Simulation summary

According to SG4, the (010) facet of Sn$_2$CuLa$_8$ in P-1, No. 2 (film thickness 6.4 Å) (remark: doubtful: it includes the strain energy of another functional's geometry) has a surface energy of 0.94 J m⁻².